Computed values

crystal; space group; system; functional; remark; result
gas-phase reaction InH2(NHtBu) → InH2 + NHtBu; -; -; ωB97M-V//PBE0-D3(BJ); not checked against measurements; "enthalpy of bond dissociation at 298 K 298.5 kJ/mol; reaction Gibbs free energy at 298 K and 1 bar 247 kJ/mol; reaction Gibbs free energy at 500 K and 1 bar 211 kJ/mol; reaction Gibbs free energy at 700 K and 1 bar 176 kJ/mol"
the reaction COOH* → CO2* + H* on Mo(110) precovered with 10.7 O per nm²; -; 1.12 nm² cell; optB88-vdW//rev-vdW-DF2; "the same calculation in rev-vdW-DF2 missed its lab check on clean surfaces' barriers; the layer has a lower arrangement that the search missed; the barrier may be far too high, as the path may not begin at the reactant's lowest pose; the layer rearranges into a higher form than its reference, and a lower one may exist"; "energy barrier for the surface reaction from the adsorbed initial state 1.77 eV; coverage-induced shift of the transition-state energy from its clean-surface value, both relative to the gas phase 1.17 eV"
reaction TaCl* → Ta* + Cl* on N-terminated ε-TaN(10-11); -; -; rev-vdW-DF2; -; "tantalum-chlorine distance in the activated complex (bond being broken) 3.13 Å; imaginary frequency of the transition state (magnitude, rigid slab) 78 cm^-1; total net Bader charge of the adsorbed species in the TS geometry 0.31 e; zero-point energy correction to the forward activation energy -0.01 eV"
2H-Se2W; -; In_W defect; hybrid DFT (HSE06); not checked against measurements; "highest stable defect charge state 0.00 e; lower end of the stable charge-state range -2 e"
the gas-phase reaction HfF4(PH3) → HfF4 + PH3; -; -; a collision-limit estimate on CCSD(T)//PBE0-D3(BJ); not checked against measurements; "upper limit of log10 k∞ (k∞ in s⁻¹) at 200 °C 12.1; upper limit of log10 k∞ (k∞ in s⁻¹) at 300 °C 12.9"
m-O2Zr; -; H_i defect, charge +1, atom: O with 1 H at 0.98 Å, 3 Zr at 2.21 to 2.30 Å and 1 O at 2.61 Å, 1.0 Å from the defect; DFT (r2SCAN); -; "net Bader charge on O in the ground state -1.34 e; Δq_Bader(O) relative to the pristine bulk -0.04 e"
Mo2N; I41/amd; Au diffusion via vacancies, on Mo's site, paired with a vacancy of Mo; RPBE on r2SCAN geometries; "the same calculation in r2SCAN missed its lab check; the host's order may not be its lowest; the perfect host can distort, which makes this less sure; the ideal crystal is unstable in this method; may not be converged with the cell's size"; activation energy for diffusion with a frozen-in vacancy concentration 2.34 eV
Rh; Fm-3m; interstitial B, most stable site, B next to 6 Rh, B taken from B2H6 with release of H2; DFT (r2SCAN); this method missed its lab check on heats of solution; "energy of solution ΔE_sol (ZPE not included) -0.09 eV; ZPE-corrected solution energy -0.41 eV"
α-Al2O3; R-3c; N_O defect, charge 0, spin 1/2, about C2 symmetry, nucleus: Al with 5 O at 1.84 to 2.02 Å and 1 N at 2.02 Å, 2.02 Å from the atom with the most spin, mean of 2 alike; hybrid DFT (HSE06); the isotropic part lacks core polarization; "principal ²⁷Al hyperfine coupling of smallest magnitude 1.64 MHz; intermediate-magnitude principal value of the ²⁷Al hyperfine tensor 1.69 MHz; principal ²⁷Al hyperfine coupling of largest magnitude 12.9 MHz"
gas-phase dissociation Hacac⁺ → CH3C(OH)CHCO⁺ + CH3; -; parent molecule: acetylacetone (enol); ωB97M-V//ωB97X-D3(BJ); not checked against measurements; E_diss at 0 K 1.29 eV
PtSi(001) surface; Pnma; outer planes as cut: Si/Pt/Pt/Si at depths of 0.0/0.7/1.3/2.0 Å, axes: 5.7 × 3.6 × 6.0 Å; rev-vdW-DF2; not checked against measurements; γ_surf 1.7 J/m^2
gaseous MoCl(NH2); -; name: amidochloromolybdenum; binary-encounter-Bethe (BEB) theory on Hartree-Fock orbitals with an ωB97M-V threshold; "not checked against measurements; Hartree-Fock's electronic state may differ from DFT's"; "electron-impact total ionization cross section (TICS) at 70 eV 10.9 Å²; electron-impact total ionization cross section (TICS) at 100 eV 10.5 Å²; electron-impact total ionization cross section (TICS) at 200 eV 8.33 Å²; electron-impact total ionization cross section (TICS) at 500 eV 4.89 Å²; electron-impact total ionization cross section (TICS) at 1000 eV 2.96 Å²"
the reaction CHNH2* → CHNH* + H* on Ni/Si-terminated NiSi(010) (axes b < a < c); -; -; optB88-vdW//rev-vdW-DF2; the same calculation in rev-vdW-DF2 missed its lab check; energy barrier for the surface reaction from the adsorbed initial state 0.88 eV
pseudomorphic Fe on fcc Co(111); -; -; RPBE; the same calculation in r2SCAN+rVV10 missed its lab check on wetting; "per-atom energy of deposited monolayer 1 relative to the unstrained bulk metal (negative if the film wets the substrate) 0.19 eV; energy change per atom on transferring metal from its unstrained bulk to monolayer 2 0.07 eV; energy change per atom on transferring metal from its unstrained bulk to monolayer 3 0.12 eV; difference in surface energy between the 1 ML-covered and clean substrate, film atoms referenced to the bulk metal 0.55 J/m^2; monolayer binding energy per adatom, relative to atoms in vacuum, for the first ML (> 0 if bound) 4.08 eV; energy change per atom on swapping the first monolayer with the substrate's outermost layer -0.07 eV"
amorphous Ga-Zn-O with Ga:Zn = 5:1; -; "O atom (bonded to 2 Ga and 1 Zn; 3.69 Å from the defect) at interstitial H (charge +1; as a hydroxyl; nearest metals Ga at 2.5 Å, Ga at 2.5 Å, Zn at 2.6 Å, Zn at 2.9 Å and Ga at 3.1 Å)"; HSE06 on r2SCAN geometries; "such values missed their lab check; a learned potential made the glass"; ¹⁷O quadrupole coupling constant (C_Q) 5.84 MHz
YNi3Ga2; P6/mmm; r2SCAN structure; hybrid DFT (HSE06); -; "specific Sharvin conductance, (0001) plane 0.833 ×10¹⁵ S/m²; specific Sharvin conductance, (10-10) plane 0.263 ×10¹⁵ S/m²; specific Sharvin conductance, (11-20) plane 0.258 ×10¹⁵ S/m²; specific Sharvin conductance, (10-11) plane 0.753 ×10¹⁵ S/m²"
low-density a-InGaZnO4 (ρ = 4.75 g/cm³); -; Zn atom (bonded to 4 O at 1.89 to 2.48 Å), defect-free, quenched sample 6; HSE06 on r2SCAN geometries; "such values missed their lab check; a learned potential made the glass"; ⁶⁷Zn quadrupole coupling C_Q (eQV_zz/h) 42.5 MHz
AlN with 25% cation-site Sc doping in the layered-hexagonal (h-BN-type) phase, layers held planar; -; clamped to the wurtzite phase's (0001) plane at +1% biaxial strain, one quasi-random Al36Sc12N48 cell; DFT-PBEsol; not checked against measurements; total energy difference with respect to the wurtzite-phase film 175.9 meV per formula unit
the gas-phase dissociation SiH2(NiPr2) → SiH(NiPr2) + H; -; -; CCSD(T)//ωB97X-D3(BJ); not checked against measurements; bond cleavage energy at 0 K 2.09 eV
the Σ25 (430)[001] symmetric tilt grain boundary in fcc Ir; -; -; RPBE; the same calculation in r2SCAN missed its lab check; GBE (grain boundary energy) 1.631 J/m^2
SiCl3F_ad → SiCl2F_ad + Cl_ad on IrSi (011) (Si-terminated, axes b < a < c); -; -; harmonic transition-state theory on RPBE//rev-vdW-DF2; the reactant is unbound in this method, so this means little; "log10(kf/s⁻¹) at 200 °C 0.9; log10(kf/s⁻¹) at 300 °C 2.9; log10(kf/s⁻¹) at 400 °C 4.3"
two-atom system of uncharged Sc and Mn in free space; -; lowest electronic state found, classical scattering by the repulsive part of the potential, by centre-of-mass energy; scalar-relativistic LDA; not checked against measurements; "diffusion cross section at 100 eV 2.82 Å²; diffusion cross section at 300 eV 1.77 Å²; diffusion cross section at 1000 eV 0.974 Å²; diffusion cross section at 3000 eV 0.474 Å²"
adlayer of dmbd on Ru/Si-terminated CsCl-type RuSi(110); -; 1.7 nm² cell, dmbd: 2,3-dimethylbutadiene; rev-vdW-DF2; a forced packing, past saturation; "work function Φ at 2.9 nm⁻² 3.71 eV; average net Bader charge on each adsorbate at 2.9 nm^-2 -0.53 e; work function Φ at 4.1 nm⁻² 3.93 eV; average net Bader charge on each adsorbate at 4.1 nm^-2 -0.37 e"
4H-CSi; -; B_Si–v_Si, on the hexagonal site of Si and the hexagonal site of Si, net spin 1 μB at charge 0 and 0 μB at charge -1; DFT (r2SCAN); "the same atoms are lower as another defect; may be a broken-symmetry spin state; the spin is unsure; this method missed its lab check"; "(0/-1) charge transition level above the VBM 0.63 eV; (0/-1) charge transition level below the CBM 1.98 eV"
entrance-channel complex of Si(OCH3)3(CH2CH2CH3)(g) + Si(OH)(OSiH3)3(g) → Si(OCH3)2(CH2CH2CH3)(OSi(OSiH3)3)(g) + CH3OH(g); -; "singlet; second reactant: a molecular model of a lone silanol; surface modeled: silica"; ωB97X-D3(BJ); -; "H–O separation for the bond created by the reaction 1.79 Å; MBO of the H–O bond that forms in the reaction 0.05"
product complex of the gas-phase abstraction TiCpCl3 + CH3 → TiCpCl2 + CH3Cl; -; doublet; PBE0-D3(BJ)//ωB97X-D3(BJ); not checked against measurements; relative enthalpy ΔH at 298 K (isolated reactants taken as zero) -45.4 kJ/mol
otherwise hydrogen-covered silicon (110) face; -; band of the Si-H stretch of SiH bonded to three Si (3 modes per cell) at the reacting site before the step Cl* + H* → HCl(g) (at two bonded surface atoms (Si-Cl and Si-H)), 1.3 nm² cell; rev-vdW-DF2; -; intensity-weighted band center in the harmonic approximation 2091 cm^-1
amorphous Ga-Zn-O with Ga:Zn = 1:5; -; "O atom (bonded to 5 Zn; 2.91 Å from the defect) at an O vacancy (charge +2; the missing O was bonded to 4 Zn; nearest metals Zn at 2.1 Å, Zn at 2.3 Å, Zn at 2.3 Å, Zn at 2.4 Å and Zn at 2.9 Å)"; HSE06 on r2SCAN geometries; "such values missed their lab check; a learned potential made the glass"; ¹⁷O quadrupole coupling constant (C_Q) 2.63 MHz
an O vacancy near the interface of amorphous HfO2 on amorphous In2O3; -; 6.5 Å into the amorphous In2O3 from interface 1, total charge +2, reaction: H in the O vacancy + H on a nearby anion → the vacancy + H2; hybrid DFT (HSE06); "one path at one site in one model; may include a change elsewhere in the stack; the reactants have a lower arrangement; the products have a lower arrangement; not checked against measurements"; ΔE = E_final − E_initial 0.40 eV
c-In2O3; -; Co_In defect, charge 0, spin 2, on the In site with 6 O at a mean 2.18 Å, about S6 symmetry, nucleus: In with 6 O at 2.17 to 2.19 Å, 5.07 Å from the atom with the most spin, mean of 6 alike; hybrid DFT (HSE06); -; "CQ(¹¹⁵In) 154 MHz; asymmetry parameter η 0.08; Voronoi atomic spin population ρ 0.000 electrons"
magnesium-doped wurtzite ZnO (75% of cation sites); -; stress-free, one quasi-random Mg36Zn12O48 cell, uniform polarization reversal through the layered hexagonal structure; DFT (r2SCAN); not checked against measurements; "polarization reversal barrier 15.7 meV per formula unit; E_reversed − E_initial (dopants fixed in place) -0.1 meV per formula unit"
dissociative electron capture by gaseous HNSi to give NH + Si⁻; -; parent molecule: iminosilylene; B2GP-PLYP-D3(BJ)//ωB97X-D3(BJ); not checked against measurements; thermochemical threshold Eth(0 K) 5.21 eV